First-principles data

Sr2Ni16Ga (space group R3m) by r2SCAN => E_form 0.0 eV per atom
Nb4Ru (space group C2/m) by r2SCAN => electric field gradient V_zz at Ru -1.34 ×10²¹ V/m², η_Q(Ru) 0.60, magnitude of the Ru quadrupole coupling constant 14.9 MHz, highest Ru NQR frequency 4.20 MHz
Rb2KUSe4 (space group P2/m) by r²SCAN+rVV10 => net magnetization 0.0 μ_B/atom
Ra2AmNbO6 (space group Fm-3m) by r2SCAN => spontaneous magnetization 0.43 T